| compound | space group | system | method | remark | result |
|---|---|---|---|---|---|
| W2SSe3 | C2/m | +3% (100) biaxial strain, out-of-plane dimension fixed | GFN1-xTB (tight binding) | - | energy relative to the unstrained cell 20.82 meV/atom; mean in-plane stress, positive in tension 5.718 GPa |
| TaWAs2 | Pmm2 | -1.5% uniaxial strain along [001], other dimensions held | PET-OMAD-S (machine-learned potential) | - | energy relative to the unstrained cell 2.955 meV/atom; uniaxial stress, positive in tension -3.919 GPa |
| Cd2SSe | P-4m2 | +3% biaxial strain in the (110) plane, other dimensions held | MACE-MPA-0 (machine-learned potential) | - | energy relative to the unstrained cell 13.84 meV/atom; mean in-plane stress, positive in tension 2.465 GPa |
| ZrSe3 (zirconium triselenide) | - | two-dimensional (2D) nanosheet, under an in-plane biaxial strain of +1.6% | optB86b-vdW | - | energy relative to the unstrained cell 4.360 meV/atom; mean in-plane stress, positive in tension 1.714 N/m |
| SnGe | I-4m2 | under biaxial strain of +0.8% in the (001) plane | GFN1-xTB (tight binding) | - | energy relative to the unstrained cell 0.875 meV/atom; mean in-plane stress, positive in tension 0.542 GPa |
| SiGe | Cm | strained +2.25% in shear between [001] and [010] | Tersoff (force field) | - | energy relative to the unstrained cell 1.400 meV/atom; shear stress 0.935 GPa |
| Cd4SSeTe2 | P3m1 | +2% uniaxial strain along [0001] | MACE-MPA-0 (machine-learned potential) | - | energy relative to the unstrained cell 2.036 meV/atom; uniaxial stress, positive in tension 1.015 GPa |
| Ta2Nb3VN6 | P3m1 | +3% uniaxial strain along [1-100] | PBEsol | - | energy relative to the unstrained cell 14.76 meV/atom; uniaxial stress, positive in tension 15.69 GPa |
| MgZnO2 | P4/mmm | uniaxial strain ε = -4.5% along [100] | PBE+D3 | - | energy relative to the unstrained cell 17.22 meV/atom; uniaxial stress, positive in tension -13.03 GPa |
| In8Te2Se3S3 | P3m1 | uniaxial strain ε = +1.6% along [1-100] | PBE+D3(BJ) | - | energy relative to the unstrained cell 1.216 meV/atom; uniaxial stress, positive in tension 0.831 GPa |
| SnGe5N8 | R-3m | under biaxial strain of -1.6% in the (11-20) plane | MACE-MPA-0 (machine-learned potential) | - | energy relative to the unstrained cell 7.452 meV/atom; mean in-plane stress, positive in tension -7.048 GPa |
| Fe4Co2PtNi | Amm2 | uniaxial strain ε = -1.2% along [100] | EAM (force field) | doubtful: it relaxed to a cell whose proportions differ from the given one's by over 8% | energy relative to the unstrained cell 0.433 meV/atom; uniaxial stress, positive in tension -1.010 GPa |
| Ge2As2Te5 | P-3m1 | under biaxial strain of -1.6% in the (0001) plane | LDA | - | energy relative to the unstrained cell 4.559 meV/atom; mean in-plane stress, positive in tension -1.708 GPa |
| Zr4CdAlC2 | P-6m2 | +1.5% (0001) biaxial strain, out-of-plane dimension fixed | PET-OMAD-S (machine-learned potential) | - | energy relative to the unstrained cell 6.458 meV/atom; mean in-plane stress, positive in tension 3.868 GPa |
| HfTiGe2 | Pmma | under biaxial strain of +0.75% in the (001) plane | MACE-MPA-0 (machine-learned potential) | - | energy relative to the unstrained cell 1.657 meV/atom; mean in-plane stress, positive in tension 1.962 GPa |
| Ti4HfCN4 | R3m | under biaxial strain of -2.25% in the (0001) plane | GFN1-xTB (tight binding) | - | energy relative to the unstrained cell 13.02 meV/atom; mean in-plane stress, positive in tension -11.03 GPa |
| Pb5SeTe4 | R-3m | uniaxial ε_[11-20] = -4.5%, ε_⊥ = 0 | MACE-MPA-0 (machine-learned potential) | - | energy relative to the unstrained cell 15.27 meV/atom; uniaxial stress, positive in tension -3.289 GPa |
| Ti4CN3 | Pmmm | -3% (010) biaxial strain, out-of-plane dimension fixed | PET-MAD-S 1.6 (machine-learned potential) | - | energy relative to the unstrained cell 38.34 meV/atom; mean in-plane stress, positive in tension -22.75 GPa |
| GeSb2Te4 (GST124) | R-3m | uniaxial strain ε = -0.75% along [1-100] | MACE-MPA-0 (machine-learned potential) | - | energy relative to the unstrained cell 0.152 meV/atom; uniaxial stress, positive in tension -0.216 GPa |
| LiTl2Bi3Se6 | C2/m | +0.75% biaxial strain in the (010) plane | PET-OMat-S (machine-learned potential) | - | energy relative to the unstrained cell 0.637 meV/atom; mean in-plane stress, positive in tension 0.460 GPa |
| Ga2NP | P-4m2 | uniaxial strain ε = -2.4% along [100] | PBE | - | energy relative to the unstrained cell 5.174 meV/atom; uniaxial stress, positive in tension -4.405 GPa |
| δ′-dititanium nitride | - | +1.5% (001) biaxial strain, out-of-plane dimension fixed | PET-OMat-S (machine-learned potential) | - | energy relative to the unstrained cell 8.555 meV/atom; mean in-plane stress, positive in tension 6.725 GPa |
| Cs2RbBiF6 | Fm-3m | under biaxial strain of +0.8% in the (001) plane | PET-OMat-S (machine-learned potential) | - | energy relative to the unstrained cell 0.592 meV/atom; mean in-plane stress, positive in tension 0.469 GPa |
| InGa2P3 | P3m1 | uniaxial strain ε = -2% along [0001] | PET-OMat-S (machine-learned potential) | - | energy relative to the unstrained cell 3.640 meV/atom; uniaxial stress, positive in tension -2.558 GPa |